Simulation summary

## Al2GeS [I-42d], (110) surface
r²SCAN results
surface energy: 0.77 J/m2

## BaTaN2 [P4/nmm], (001) surface
r²SCAN+rVV10 results
surface energy: 0.39 J/m2

## GaNb2O5 [P21/m], (001) surface
r²SCAN results
surface energy: 0.13 J/m2

## ordered In<sub>0.5</sub>Ga<sub>0.5</sub>N(110) [Pmc2<sub>1</sub>, no. 26]
r²SCAN+rVV10 results
surface energy: 1.73 J/m2

## BeReON<sub>2</sub>H(11-20) [R3m, no. 160]
r²SCAN+rVV10 results
surface energy: 2.96 J/m2

## Lu<sub>6</sub>MgPt<sub>7</sub>(41-50) [R-3, no. 148]
r²SCAN results
surface energy: 1.33 J/m2

## Na<sub>10</sub>LiAl<sub>11</sub>O<sub>22</sub>(010) [Cm, no. 8]
r²SCAN results
surface energy: 1.35 J/m2

## ThO(CO<sub>3</sub>) [P-62c, no. 190], (21-30) surface plane
r²SCAN+rVV10 results
surface energy: 1.28 J/m2

## LiAg<sub>7</sub>Hg<sub>3</sub>Sn<sub>4</sub>TcTe<sub>8</sub>Se<sub>8</sub>(1-11) [P1, no. 1]
r²SCAN+rVV10 results
surface energy: 0.40 J/m2

## ScNi3 [R-3m], (01-12) surface
r²SCAN results
surface energy: 2.11 J/m2

## ZnAlMoO<sub>4</sub>(110) [P-4m2, no. 115]
r²SCAN results
surface energy: 1.67 J/m2

## A15 Mo3Os [Pm-3n], (211) surface
r²SCAN results
surface energy: 3.20 J/m2

## Li2Hg3Cd6GeTe4Se8 [P222], (013) surface
r²SCAN+rVV10 results
surface energy: 0.43 J/m2

## BaAu2SnSe4 [P422], (310) surface
r²SCAN results
surface energy: 0.31 J/m2

## GaZr<sub>4</sub>P<sub>2</sub>Se<sub>4</sub>(001) [P2/m, no. 10]
r²SCAN results
surface energy: 0.10 J/m2

## ZnGe(BO<sub>3</sub>)<sub>2</sub>(10-14) [R-3, no. 148]
r²SCAN results
surface energy: 0.89 J/m2

## NaLiSn<sub>2</sub>N<sub>2</sub>(010) [Cm, no. 8]
r²SCAN+rVV10 results
surface energy: 0.90 J/m2

## BaThSbS [R3m], (0001) surface
r²SCAN+rVV10 results
surface energy: 0.77 J/m2

## ZnGeO3 [C2/c], (130) surface
r²SCAN results
surface energy: 0.81 J/m2

## Na<sub>3</sub>AuO<sub>3</sub>(111) [P4<sub>2</sub>/mnm, no. 136]
r²SCAN results
remark: may be polar
surface energy: 0.85 J/m2

## TlMg<sub>24</sub>Cd<sub>7</sub>PS<sub>31</sub>(11-20) [R3m, no. 160]
r²SCAN results
surface energy: 0.63 J/m2

## La<sub>7</sub>BiAuTa<sub>7</sub>O<sub>32</sub>(001) [P1, no. 1]
r²SCAN results
remark: may be polar
surface energy: 1.13 J/m2

## pyrochlore Hg<sub>2</sub>Sb<sub>2</sub>O<sub>7</sub>(111)
r²SCAN results
remark: may be polar
surface energy: 1.41 J/m2

## Y<sub>2</sub>TeO<sub>6</sub>(30-32) [P321, no. 150]
r²SCAN results
surface energy: 1.36 J/m2

## Ta<sub>3</sub>C<sub>2</sub>S<sub>2</sub>(0001) [P-3m1, no. 164]
r²SCAN results
surface energy: 0.06 J/m2

## TiNbMoN<sub>3</sub>(3-1-21) [R3, no. 146]
r²SCAN results
surface energy: 3.10 J/m2

## ThGeTe(001) [I4/mmm, no. 139]
r²SCAN results
surface energy: 0.25 J/m2

## ordered Ge<sub>0.5</sub>Si<sub>0.5</sub>(001) [P2<sub>1</sub>, no. 4]
r²SCAN results
surface energy: 1.24 J/m2

## CsTlTe(112) [Pnma, no. 62]
r²SCAN results
surface energy: 0.17 J/m2

## Gd<sub>2</sub>Mg<sub>3</sub>Si<sub>3</sub>O<sub>12</sub>(110) [I4<sub>1</sub>/acd, no. 142]
r²SCAN results
surface energy: 2.07 J/m2

## Ag<sub>35</sub>Se(10-11) [P-6m2, no. 187]
r²SCAN results
surface energy: 0.94 J/m2

## Y<sub>2</sub>PdSn<sub>6</sub>(150) [Cmmm, no. 65]
r²SCAN results
surface energy: 0.88 J/m2